Calculated properties

## a-InGaZnO$_{4}$ (cooling rate 270 K/ps), O atom (neighbours Ga at 1.81 Å (which has 3 O), Zn at 2.00 Å (4 O), In at 2.07 Å (6 O); 2.91 Å from the defect) at interstitial H (charge -1; as H on metal; nearest metals Ga at 1.6 Å, Zn at 3.0 Å, In at 3.0 Å, Zn at 3.1 Å and Ga at 3.2 Å)
r2SCAN meta-GGA results
remark: not checked against measurements; a learned potential made the glass; usually not the lowest form at this charge; includes a lasting rearrangement of the glass; without the cell's charged background, about 0.2 eV higher per unit of positive charge; with the core hole its sign may differ
initial-state chemical shift of the O 1s binding energy from its mean in the defect-free film: -0.20 eV
initial-state oxygen 1s core-electron binding energy minus that of the same atom without the defect: 0.24 eV